DFT results

HSE06 on r²SCAN geometries predicts that an In atom (bonded to 6 O; 3.60 Å from the defect) at an O vacancy (charge 0; the missing O was bonded to 1 In, 1 Ga and 2 Zn; nearest metals Ga at 1.6 Å, Zn at 1.9 Å, Zn at 2.5 Å, In at 2.5 Å and Ga at 3.5 Å) in amorphous InGaZnO4 (cooled at 3 K/ps) (remark: such values missed their lab check, which had only other elements; a learned potential made the glass) has a ¹¹⁵In C_Q of -141 MHz.